Simulation summary

crystal & system & functional & remark & C–H distance between the reacting atoms in the transition state [Å] & H–Ru distance between the reacting atoms in the transition state [Å] & C–Ru distance between the reacting atoms in the transition state [Å] \\
\hline
bare Ru(0001) & reaction Ta(NMe2)5 → C10H29N5Ta* + H* (by C-H scission; Ta(NMe2)5 = pentakis(dimethylamido)tantalum) at a full inhibitor layer of (dimethylamino)trimethylsilane (bound by SiMe3(NMe2) → SiC5H14N* + ½ H2; 1.9 per nm²), 1.57 nm² cell & r2SCAN+rVV10 & an unconfirmed saddle; the inhibitors move aside, over an unknown barrier & 1.72 & 1.80 & 2.49 \\